| Compound | System | Theory | Remark | Result |
|---|---|---|---|---|
| glassy phosphosilicate network of composition Si32P4O74 with 0.125 P atoms per Si | reaction Si-O + HCl → Si-Cl + H-O of one molecule with one Si-O bond, for one 1.63 Å Si–O bond selected for low product energy, attacked Si coordinated by 4 O, leaving O by 2 Si, Si–O–Si angle 137° | rev-vdW-DF2 on r2SCAN+rVV10 geometries | barely checked against measurements; the glass is a bond-switching model; probably about 0.2 eV too low, to judge by coupled cluster on molecules; the starting state may be no true minimum | activation barrier ΔE‡ referenced to the molecule's most stable precursor state at the bond 2.57 eV |
| otherwise hydrogen-terminated Si(001) 2x1 surface | reaction SiH3CH3(g) → SiH2CH3* + H* (dissociative adsorption) at the two atoms of one dimer (bare Si and bare Si), periodic surface cell, 2.36 nm² | HSE06-D3(BJ)//r2SCAN+rVV10 with a ωB97M-V cluster correction | r2SCAN+rVV10 missed its lab check on barriers | activation energy with respect to the adsorbed reactant 0.33 eV; energy of the transition state above the separated reactants -0.20 eV; activation energy for the back reaction 2.26 eV |
| bare GaAs(110) | reaction PH3(g) → PH2* + H* (dissociative adsorption; PH2 goes to the Ga atom and H to the As atom) at two top atoms that surface each other across a trough (bare Ga and bare As), periodic surface cell, 1.35 nm² | r2SCAN+rVV10 | this method missed its lab check on barriers | activation energy with respect to the adsorbed reactant 0.67 eV; energy of the transition state above the separated reactants -0.15 eV; activation energy for the back reaction 0.13 eV |
| a-Ta2O5 with a surface OH coverage of 4.7 per nm² | reaction O-H* + MoO2Cl2 → O-MoO2Cl* + HCl, simulation cell cross-section 1.27 nm² | optB88-vdW//r2SCAN+rVV10 | r2SCAN+rVV10 missed its lab check on barriers; a higher saddle may lie on the way; a lower path may exist; a proton moves first, over the path's highest saddle; includes a surface proton's move; one patch of a glass that a learned potential made; other bonds change too; the slab has a lower form | energy barrier with respect to the adsorbed state 0.41 eV |
| a-TiO2 with a surface OH coverage of 4.1 per nm² | reaction Ru(EtCp)2 → Ru(EtCp)* + EtCp* (Ru(EtCp)2 = bis(ethylcyclopentadienyl)ruthenium), simulation cell cross-section 1.46 nm² | HSE06-D3(BJ)//r2SCAN+rVV10 | r2SCAN+rVV10 missed its lab check on barriers; a higher saddle may lie on the way; one patch of a glass that a learned potential made; the saddle covers only part of the step; the saddle may be that of another motion | energy barrier with respect to the adsorbed state 3.41 eV; saddle-point energy relative to the isolated reactants 1.93 eV |
| β-phase Si3N4(0001) with surface group densities of 6.0 nm⁻² (NH2) and 6.0 nm⁻² (NH) | reaction N-SiH2(NHtBu)* + NH3 → N-SiH2(NH2)* + tBuNH2 (co-reactant's ligand exchange; following N-H* + SiH2(NHtBu)2 → N-SiH2(NHtBu)* + tBuNH2; the grafted Si is bonded to one NH of the surface), periodic surface cell, 1.50 nm² | ωB97M-V//r2SCAN+rVV10 | r2SCAN+rVV10 missed its lab check on barriers | activation energy with respect to the adsorbed reactant 1.56 eV; energy of the transition state above the separated reactants 1.20 eV; reverse activation barrier measured from the adsorbed final state 1.64 eV; ΔE‡_overall, largest rise from any state to a subsequent one, desorption step included 1.56 eV |
| pristine wurtzite ZnO(10-10) | etch step COF2(g) → COF (on 1 O and 1 Zn) + F (on 2 Zn) (COF2 breaking its C-F bond), supercell cross-section 1.34 nm² | HSE06-D3(BJ)//r2SCAN+rVV10 | not checked against measurements; the path starts from an adduct; the saddle covers only a later part of the step | reaction barrier measured from the adsorbed initial state 0.26 eV; ΔE_TS vs. isolated reactants -1.14 eV |
| Si(001)-2x1:H | reaction Si2H6(g) + H* → SiH3* + SiH4(g) (exchange with a surface group; the molecule's Si atom gives one of its own H atoms to the leaving group, and takes the surface's) at a surface Ge atom next to Si, periodic surface cell, 2.36 nm² | rev-vdW-DF2//r2SCAN+rVV10 | not checked against measurements; a higher saddle may lie on the way | activation energy with respect to the adsorbed reactant 1.77 eV; energy of the transition state above the separated reactants 1.41 eV; barrier for the back reaction out of an intermediate 2.07 eV; ΔE‡_overall, largest rise from any state to a subsequent one, desorption step included 1.77 eV |
| α-cristobalite SiO2(101) with 4.9 single silanols per nm² | etch step (*NH)2(*O)SiF + HF(g) + HF(g) → (*NH)(*O)SiF2···*NH2 + HF(g) (HF adding across the Si-N back bond, with a second HF as the proton's relay; NH in place of two of the site's O neighbours), 1.63 nm² cell | rev-vdW-DF2//r2SCAN+rVV10 | r2SCAN+rVV10 missed its lab check on barriers; a higher saddle may lie on the way; the saddle covers only a later part of the step | reaction barrier with respect to the adsorbed reactant 0.38 eV; ΔE_TS (relative to the separated reactants) -0.64 eV |
| amorphous MoO3 with an OH density of 4.1 nm⁻², as a model of native Mo oxide | reaction O-H* + MoO2Br2 → O-MoOBr2(OH)*, simulation cell cross-section 1.46 nm² | r2SCAN+rVV10 | this method missed its lab check on barriers; from a constrained structure, not a true saddle; one patch of a glass that a learned potential made | energy barrier with respect to the adsorbed state 0.54 eV; saddle-point energy relative to the isolated reactants -0.43 eV |
| otherwise H-covered 4H-SiC(0001) with bilayer steps | reaction BH3(g) → BH2* + H* (dissociative adsorption; BH2 goes to the C atom and H to the Si atom) at an atom of a step's edge and the lower terrace's nearest (bare C and bare Si), 2.62 nm² cell | r2SCAN+rVV10 | this method missed its lab check on barriers; no saddle was found | activation energy relative to the initial point of the path 0.00 eV |
| AlN(0001) surface terminated by NH2 on three quarters of the top Al and by NH3 on the remaining quarter | reaction N-H* + MoOCl4 → N-MoOCl3* + HCl, simulation cell cross-section 1.00 nm² | rev-vdW-DF2//r2SCAN+rVV10 | r2SCAN+rVV10 missed its lab check on barriers; an electron probably moves on adsorption; other bonds change too; the adsorbed molecule is an ion; the polar slab has an unscreened field | energy barrier with respect to the adsorbed state 0.78 eV |
| amorphous HfO2 with 6.7 OH per nm² | reaction C6H13S* → C6H12 + S* + H* at a full inhibitor layer of hexanethiol (bound by HexSH + OH* → C6H13S* + H2O; 4.2 per nm²), 1.19 nm² cell | HSE06-D3(BJ)//r2SCAN+rVV10 | r2SCAN+rVV10 missed its lab check on layers' densities and losses; one patch of a glass that a learned potential made | energy barrier to reaction 2.24 eV; reaction energy ΔE, products in the adsorbed state 0.92 eV; ΔE_rxn (separated products) 1.95 eV; energy required to desorb the gaseous product 1.03 eV |
| W (110), bare | reaction Si(OH)(OtBu)3 → Si(OH)(OtBu)2* + OtBu* (Si(OH)(OtBu)3 = tris(tert-butoxy)(hydroxy)silane), simulation cell cross-section 1.13 nm² | r2SCAN+rVV10 | this method missed its lab check on barriers; crowded by its periodic images; the adsorbed molecule has a nearly broken bond | energy barrier with respect to the adsorbed state 0.19 eV |
| adsorbate-free Ge-terminated Si(001) surface with 2×1 periodicity | reaction Ga (second layer) + Ge (top layer) → Ga (top layer) + Ge (second layer) (direct exchange between the top two layers; the two bonded atoms swap places directly, with no adatom or vacancy to help), periodic surface cell, 2.36 nm² | r2SCAN+rVV10 | not checked against measurements | E_a from an intermediate 1.04 eV; activation energy for the back reaction 1.44 eV |
| hydroxylated α-Al2O3(0001) with 15.3 bridging OH/nm² | reaction O-SiMe3* + AlMe3 → O-AlMe2* + SiMe4 (inhibitor's displacement; following O-H* + SiMe3(NMe2) → O-SiMe3* + HNMe2; the grafted Si is bonded to one O of the surface), periodic surface cell, 1.37 nm² | r2SCAN+rVV10 | not checked against measurements; a higher saddle may lie on the way; other bonds change too | activation energy with respect to the adsorbed reactant 2.18 eV; energy of the transition state above the separated reactants 1.51 eV; reverse activation barrier measured from the adsorbed final state 3.08 eV; ΔE‡_overall, largest rise from any state to a subsequent one, desorption step included 2.18 eV |
| 2×1-reconstructed clean Si(001) | reaction AsH3(g) → AsH2* + H* (dissociative adsorption; AsH2 goes to the Si atom and H to the Sb atom) at the two atoms of one dimer (bare Si and bare Sb), periodic surface cell, 2.36 nm² | RPBE//r2SCAN+rVV10 | r2SCAN+rVV10 missed its lab check on barriers; a barrierless path may exist; a lower path may exist; the adsorbed state is at another site | activation energy with respect to the adsorbed reactant 1.11 eV |
| non-crystalline AlOF | ligand transfer F* + BCl3 → Cl* + BFCl2, which hands Cl to a top Al atom (originally bonded to 4 F and 2 O), 1.39 nm^2 surface supercell | RPBE//r2SCAN+rVV10 | r2SCAN+rVV10 missed its lab check on barriers; a lower path may exist; much of the barrier may be the way back from a partly reacted state; one site of one small amorphous model; the barrier may be largely the molecule's release from another site; the starting site has a lower form; this method's largest rise lies between other states | reaction barrier with respect to the adsorbed reactant 0.10 eV; ΔE_TS (relative to the separated reactants) 0.80 eV; reverse reaction barrier with the products still adsorbed 0.77 eV; max_(i<j) (E_j − E_i) along the reaction path, including desorption 0.96 eV |
| hydroxylated (0001) surface of hexagonal La2O3 with 10.0 OH groups per nm² | reaction OH* + EtSH → SEt* + H2O (surface group's replacement), periodic surface cell, 1.20 nm² | HSE06-D3(BJ)//r2SCAN+rVV10 | not checked against measurements; a barrierless path may exist; a higher saddle may lie on the way; a lower path may exist; the product isn't quite the equation's; the saddle covers only a later part of the step | E_a from an intermediate 0.07 eV; energy of the transition state above the separated reactants -1.01 eV; barrier for the back reaction out of an intermediate 0.07 eV; ΔE‡_overall, largest rise from any state to a subsequent one, desorption step included 0.60 eV |
| amorphous WO3, OH coverage 4.1 nm⁻² (native WOx model) | reaction O-H* + Hf(NMe2)4 → O-Hf(NMe2)3* + HNMe2 (with further changes of bonds; Hf(NMe2)4 = tetrakis(dimethylamido)hafnium), simulation cell cross-section 1.46 nm² | r2SCAN+rVV10 | this method missed its lab check on barriers; from a constrained structure, not a true saddle; one patch of a glass that a learned potential made | energy barrier with respect to the adsorbed state 0.55 eV; saddle-point energy relative to the isolated reactants -1.40 eV |
| hydroxylated bixbyite In2O3(111), with 3.4 bridging OH per nm² | reaction O-H* + In(NMe2)3 → O-In(NMe2)2* + HNMe2 (first ligand exchange), 1.78 nm² cell | r2SCAN+rVV10 | this method missed its lab check on barriers; no saddle was found; the barrier from the intact adsorbed state is unknown; the path is probably at a poor site | activation energy relative to the initial point of the path 0.00 eV; ΔE‡_overall, largest rise from any state to a subsequent one, desorption step included 0.77 eV |
| Ru (0001), bare | reaction [C2H2O2]H* + RuO4 → [C2H2O2]ORuO2(OH)* at a full inhibitor layer of acetic acid (bound by AcOH → C2H3O2* + ½ H2; 7.6 per nm²), simulation cell cross-section 1.57 nm² | r2SCAN+rVV10 | not checked against measurements; from a constrained structure, not a true saddle; the adsorbed precursor is ionized, so this holds only at about one per cell | energy barrier with respect to the adsorbed state 1.33 eV |
| hydrogen-covered GaN(0001) | reaction Mg(C5H5)2(g) + H* → MgC5H5* + C5H6(g) (exchange with a surface group; the molecule's C atom bonds to the surface group's H atom, and the rest of the molecule stays on the surface) at a surface Ga atom, three-quarters of the surface atoms H-terminated, A = 1.05 nm² per cell | ωB97M-V//r2SCAN+rVV10 | not checked against measurements; crowded by its periodic images; other bonds change too | activation energy with respect to the adsorbed reactant 1.64 eV; energy of the transition state above the separated reactants 0.48 eV; reverse barrier (from the adsorbed state) 0.72 eV |
| otherwise hydrogen-terminated germanium (001)-2×1 surface in which the first atom shares its dimer with one tin atom | reaction Cl* + H* → HCl(g) (recombinative desorption) at neighbouring atoms of two dimers in one row (Ge-Cl and Ge-H), periodic surface cell, 2.56 nm² | r2SCAN+rVV10 | this method missed its lab check on barriers; no saddle was found | ΔE‡ 2.29 eV |